Calculated properties

Calculations on Ti4Si3Ge in Cmmm with PET-MAD-S 1.6 (machine-learned potential) yield a bulk modulus B0 of 130 GPa.
With AM05, we obtain for CuY3O6 in P2/m a hole eff. mass (directional harmonic avg.) of 1.156 m0.
With MACE-MPA-0 (machine-learned potential), we obtain for NiB4 in R-3m (-2% biaxial strain in the (0001) plane) a strain energy Es of 6.715 meV per atom and a ⟨σ∥⟩ (tension positive) of -7.334 GPa.
With DFT (PBEsol), we obtain for Cu2Ag in I4/mmm an atomic volume of 13 Å³/atom.
With DFT (PBEsol), we obtain for Al2PAs in Pmc21 (on the lattice of Al2PSb) a computed smallest direct gap of 1.512 eV.
With r2SCAN meta-GGA, we obtain for Cu5In in C2/m an atomic volume of 13 Å³/atom.
With PET-OMat-S (machine-learned potential), we obtain for IrCaGe3 in I4mm a VRH shear modulus G of 22.16 GPa, an aggregate Young's modulus Y (VRH) of 61.28 GPa, an elastic tensor component C11 of 105.2 GPa, an elastic tensor component C12 of 72.23 GPa, an elastic tensor component C13 of 77.05 GPa and an elastic tensor component C33 of 125.4 GPa.
Calculations on MoNbTi3Si3 in P4mm (on the lattice of Ti3NbMoAl3) with HSE06 hybrid DFT yield a computed VBM–CBM gap of 0.0 eV.
With DFT (PBEsol), we obtain for Mo2TaN3 in R32 an elastic tensor component C33 of 781.0 GPa, an elastic tensor component C44 of 164.4 GPa, an unscreened plasma energy averaged over polarisation directions of 5.998 eV, a basal-plane Drude plasma energy ħω_p of 5.680 eV, a Drude plasma energy ħω_p along the c axis of 6.589 eV and a ⟨ρλ⟩ (orientational average) of 7.332 10⁻¹⁶ Ω m².
Calculations on Ga4SnAs2Se in I-42m with HSE06 hybrid DFT yield a unit-cell parameter a of 5.823 angstrom, a unit-cell edge length c of 11.78 angstrom, a ρ of 5.207 g/cm^3, an average nearest-neighbor distance of 2.511 angstrom and a mean Ga–neighbor distance (4 nearest neighbors) of 2.532 angstrom.
Calculations on Pb6Se5 in C2/m with HSE06 hybrid DFT yield a N(E) within ~0.4 eV of EF of 0.137 states/eV per atom.
With PBEsol on HSE06 bands+SOC, we obtain for AlAuS2 in R-3m an isotropic average of the electron mobility at T = 300 K of 484.4 cm2/V·s, an in-plane (basal) electron mobility at 300 K of 508.4 cm2/V·s, a μe along c at 300 K of 436.2 cm2/V·s, a mean electron mobility in the plane of strain at 300 K of 508.4 cm2/V·s, an electron mobility perpendicular to the strained plane at 300 K of 436.2 cm2/V·s and a p-type carrier mobility at 300 K (orientational average) of 49.31 cm2/V·s.
With MS-B86bl, we obtain for Y6AlGaCN in F-43m an atomic volume of 23 Å³/atom.
With r2SCAN meta-GGA, we obtain for ZnBe3SeTe3 in Pm an electron band mass of 0.30 m0.
Calculations on MoPt3 in Pm-3m with TM yield an atomic volume of 15 Å³/atom.
Calculations on InTi2N in R3m with rSCAN yield a N(E) within ~0.2 eV of EF of 0.561 states/eV per atom and a mean carrier speed at the Fermi energy of 2.813 10⁵ m/s.